formula & symmetry & case & functional & remark & result \\
\hline
trinickel aluminide & #221 & L1_2 structure, uniaxial tension along [111], all other stress components relaxed & DFT (PBEsol) & - & minimum eigenvalue of the acoustic tensor at 7.5% tensile strain 27.6 GPa; minimum eigenvalue of the acoustic tensor at 10% tensile strain 17.8 GPa \\
S-for-Ir substitution at the metastable form of the commensurate interface of IrAl(110) with O-terminated low-quartz SiO$_{2}$(0001) & - & areal solute density 1/1.27 nm⁻², commensurate 10:6 surface cells, θ = 0°, ε(SiO$_{2}$) = 1.4%, -0.6% & DFT (r2SCAN) & this method missed its lab check; an idealized interface, with no sites tried inside the SiO2; the partner has distorted; the clean interface may be only metastable; the host has moments that may be an artifact; the fracture surfaces are metastable; the conductor would break within itself first; the bare oxygen-rich face may have a lower form & Rice-Wang ΔW$_{sep}$ per solute, solute retained on the cleaved IrAl surface (< 0 embrittling) -1.56 eV; change in ideal work of separation per unit area on solute segregation, solute remaining on the IrAl surface -0.20 J m-2 \\
monoclinic zirconia & - & Ta$_{\mathrm{Zr}}$-Al$_{\mathrm{Zr}}$ complex, charge +1, spin 1/2, about C1 symmetry, nucleus: Zr with 7 O at 2.04 to 2.36 Å, 2.36 Å from the atom with the most spin & DD-PBE0 on HSE06 geometries & a lower, rearranged state exists & e²qQ/h (⁹¹Zr) -38.5 MHz; integrated spin magnetization in the atom's Voronoi volume -0.009 electrons \\
gallium zinc oxide (amorphous, 1 Ga per 1 Zn) & - & O atom (neighbours Ga at 1.83 Å (which has 4 O), Ga at 1.83 Å (4 O), Zn at 1.95 Å (4 O)), pristine, quenched model 5, 1 eV broadening, energies calibrated against the measured ZnO peak & r²SCAN with a full core hole & such values missed their lab check; a learned potential made the glass & E$_{onset}$ (O K-edge, σ = 0.25 Mb) 532.91 eV; O K-edge absorption centroid position in the 528–548 eV window 538.70 eV; position of the 1st of 2 absorption peaks at the O K edge 537.1 eV; O K-edge photoabsorption peak location (no. 2 of 2) 544.7 eV \\